Simulation summary

With DFT (PBE), we obtain for TaNbSe5 (space group Pmm2) an electronic density of states near the Fermi level (within about 0.4 eV) of 0.468 states/eV per atom.
Calculations on W3Mo5N8 (space group Cm) (+2% biaxial strain in the (001) plane) with DFT (PBE) yield an electronic density of states near the Fermi level (within about 0.4 eV) of 0.377 states/eV per atom.
With DFT (LDA), we obtain for rhombohedral Ni₄CoSi₁₀ (space group #166) (ε_[0001] = +2%, uniaxial) an electronic density of states near the Fermi level (within about 0.4 eV) of 0.229 states/eV per atom, an energy difference ΔE with respect to the unstrained lattice of 3.985 meV/atom and a longitudinal stress in uniaxial tension (+) or compression (−) of 4.829 GPa.
With DFT (PBE), we obtain for trigonal Al₂Ga₄N₅Sb (space group #156) an electronic density of states near the Fermi level (within about 0.4 eV) of 0.098 states/eV per atom.